We ran hybrid DFT (HSE06) on a neutral Si monovacancy in AuYSi (space group P6₃mc) (24-atom cell) and found that its density of states within about 0.4 eV of the Fermi level is 0.359 states/eV per atom. When SnAg₂SbTe₄ (space group P2/m) is calculated with hybrid DFT (HSE06), the density of states within about 0.4 eV of the Fermi level is 0.231 states/eV per atom. When AlCu₃La₂ (space group P6₃/mmc) is calculated with DFT (r2SCAN), the density of states within about 0.4 eV of the Fermi level is 0.472 states/eV per atom. We ran DFT (r2SCAN) on Zr₃Ge₂ (space group P4/mbm) and found that its density of states within about 0.4 eV of the Fermi level is 0.687 states/eV per atom.